DFT results

| Crystal | Symmetry | Method | Phonon-limited resistivity along the most conductive direction at room temperature, including spin-orbit coupling [μΩ·cm] | Resistivity anisotropy ρ$_{max}$/ρ$_{min}$ with SOC | Phonon contribution to the resistivity at 77 K (Ziman formula, spin-orbit effects included) [μΩ·cm] | Phonon-limited (1/ρ)(dρ/dT) at room temperature (with SOC) [% per K] | Drude relaxation time at room temperature with spin-orbit coupling [fs] | PBEsol plasma energy including spin-orbit coupling [eV] |
|---|---|---|---|---|---|---|---|---|
| beta-ReO$_2$ | - | GGA-PBEsol | 21.29 | 1.50 | 1.63 | 0.478 | 23.1 | 2.96 |
| TaNbN$_2$ | P-6m2, hexagonal | GGA-PBEsol | 29.26 | 11.71 | 2.48 | 0.491 | 36.6 | 1.78 |
| Ti$_5$HgB$_8$ | P-6m2, hexagonal | GGA-PBEsol | 8.87 | 6.66 | 1.32 | 0.433 | 38.6 | 3.20 |